DFT results

We ran r2SCAN+rVV10 on CsRbSnTeS2 (C2/m) and found that its B_0 is 15 GPa.
We ran DFT (r2SCAN) on Sr3IrO6 (P21/c) and found that its B_0 is 115 GPa.
We ran DFT (r2SCAN) on cubic SrTcO3 (Pm-3m) and found that its B_0 is 191 GPa.
We ran r2SCAN+rVV10 on monoclinic CuInF6 (C2/m) and found that its B_0 is 56 GPa.
When monoclinic C2H10AlB5N2O10 (Pc) is calculated with r2SCAN+rVV10, the B_0 is 40 GPa.
We ran DFT (r2SCAN) on orthorhombic LaY2PdPt2Sn3 (Amm2) and found that its B_0 is 106 GPa.
We ran r2SCAN+U on NaLi3CoTeO6 (C2) and found that its B_0 is 94 GPa.
When triclinic C18H30CdN4O6S2 (P-1) is calculated with r2SCAN+rVV10, the B_0 is 17 GPa.
We ran r2SCAN+rVV10 on monoclinic CuZrF6·4H2O (P21/c) and found that its B_0 is 22 GPa.
We ran DFT (r2SCAN) on tetragonal TiRhPdAl (I-4m2) and found that its B_0 is 194 GPa.
When InTi4S8 (F-43m) is calculated with DFT (r2SCAN), the B_0 is 66 GPa.
When Ce4ThO10 (I4/m) is calculated with DFT (r2SCAN), the B_0 is 192 GPa.
We ran DFT (r2SCAN) on orthorhombic ScRhZn2 (Pmmn) and found that its B_0 is 125 GPa.
We ran DFT (r2SCAN) on cubic Zr4Os2N (Fd-3m) and found that its B_0 is 204 GPa.
We ran DFT (r2SCAN) on orthorhombic Ba5SrZn6 (Cmmm) and found that its B_0 is 24 GPa.
We ran r2SCAN+rVV10 on monoclinic C12H6MnN2O4 (C2/c) and found that its B_0 is 21 GPa.
When tetragonal ordered InSb0.5P0.5 (P-4m2) is calculated with r2SCAN+rVV10, the B_0 is 56 GPa.
We ran r2SCAN+U on orthorhombic CsU2O6 (Imma) and found that its B_0 is 76 GPa.
We ran r2SCAN+U on InCrWO6 (P-31c) and found that its B_0 is 183 GPa.
We ran DFT (r2SCAN) on tetragonal Sc2FeInC (P4/mmm) and found that its B_0 is 111 GPa.
We ran DFT (r2SCAN) on hexagonal Zr6RhTe2 (P-62m) and found that its B_0 is 122 GPa.
We ran DFT (r2SCAN) on orthorhombic NbVRhPt (Pmmm) and found that its B_0 is 226 GPa.
We ran r2SCAN+rVV10 on cubic AgCr2Te4 (Fd-3m) and found that its B_0 is 59 GPa.
We ran DFT (r2SCAN) on NaZr2(AsO4)3 (R-3c) and found that its B_0 is 83 GPa.